Calculated properties

HgSnS3 (space group R-3) / LDA / mean electron mass: 0.08 m_e
ordered Mg0.5Zn0.5GeO3 (space group Cm) / PBEsol / mean electron mass: 0.29 m_e
ordered ZnSi0.5Ge0.5N2 (space group Pc), (001) biaxial strain, ε_∥ = +2%, ε_⊥ = 0 / mBJ / mean electron mass: 0.29 m_e
LaYO3 (space group P3m1) / WC / mean electron mass: 0.98 m_e
rock-salt NaBr (space group Fm-3m) / revPBE+D3(BJ) / mean electron mass: 0.33 m_e
MnZrO3 (space group R3c), -2% biaxial strain in the (0001) plane / PBE (remark: doubtful) / mean electron mass: 1.75 m_e
P2Se5 (space group Fdd2) / PBE+rVV10L / mean electron mass: 0.51 m_e
SrPbZr2O6 (space group I-42m), +3% biaxial strain in the (001) plane / PBEsol (remark: doubtful) / mean electron mass: 0.49 m_e
CdSO4 (space group Cmcm) / PBEsol / mean electron mass: 0.43 m_e
Zn4Te3S (space group P-43m), -2.4% biaxial strain in the (001) plane / PBE+D3(BJ) (remark: doubtful) / mean electron mass: 0.11 m_e
ordered Mg0.5Zn0.5Sc2O4 (space group F-43m), uniaxial [001] strain of +2.4% / GLLB-SC / mean electron mass: 0.56 m_e
Ba2LaAsO6 (space group C2/m), keeping the Ba2LaSbO6 lattice / PBEsol (remark: doubtful) / mean electron mass: 0.55 m_e
α-Bi2O3 (space group P2_1/c), (010) in-plane biaxial strain of -3% / r2SCAN / mean electron mass: 0.53 m_e
Zr3Si5C8 (space group P3m1), +2% uniaxial strain along [0001] / r2SCAN / mean electron mass: 0.86 m_e
Ca3NP (space group Pm-3m) / GLLB-SC / mean electron mass: 0.36 m_e
ZnCdC2O6 (space group R-3) / PBE / mean electron mass: 0.66 m_e
YGaAl2N4 (space group P3m1) / PBE / mean electron mass: 0.22 m_e
Ruddlesden–Popper Ba3Sn2O7 / PBEsol / mean electron mass: 0.36 m_e
SnPb3Br8 (space group P-6m2) / LDA / mean electron mass: 0.78 m_e
Cs3LuBr6 (space group Fm-3m) / r2SCAN / mean electron mass: 0.39 m_e
CaPbTe2 (space group P4/mmm), (001) in-plane biaxial strain of +0.8% / LDA / mean electron mass: 0.12 m_e
Ti2N2O (space group Cmc2_1) / SCAN / mean electron mass: 0.92 m_e
Sc4N3F3 (space group C2), -2% uniaxial strain along [100] / PBE / mean electron mass: 2.05 m_e
Cs2PtC2 (space group P-3m1), (10-10) in-plane biaxial strain of -1.5% / GLLB-SC / mean electron mass: 0.37 m_e